## InGaZnO4 (amorphous), O atom (bonded to 1 In, 1 Ga and 2 Zn at 1.90 to 2.17 Å) (the higher in coupling of 2 such), defect-free, melt-quenched sample 5
HSE06 on r²SCAN geometries results
remark: such values missed their lab check; a learned potential made the glass
electric quadrupole coupling constant C_Q of the O-17 nucleus: -3.03 MHz

## a-In–Ga–Zn–O with cation ratio In:Ga:Zn = 5:1:3, O atom (bonded to 3 In and 1 Zn at 1.93 to 2.21 Å), defect-free, melt-quenched sample 1
HSE06 on r²SCAN geometries results
remark: such values missed their lab check; a learned potential made the glass
electric quadrupole coupling constant C_Q of the O-17 nucleus: 3.07 MHz

## amorphous In-Ga-Zn oxide (In:Ga:Zn = 3:1:2), O atom (bonded to 4 In; 3.44 Å from the defect) at interstitial H (charge +1; as a hydroxyl; nearest metals Ga at 2.7 Å, In at 2.8 Å, In at 2.8 Å, In at 2.8 Å and Zn at 2.9 Å)
LAK on r²SCAN geometries results
remark: such values missed their lab check; a learned potential made the glass; includes a lasting rearrangement of the glass
electric quadrupole coupling constant C_Q of the O-17 nucleus: 2.45 MHz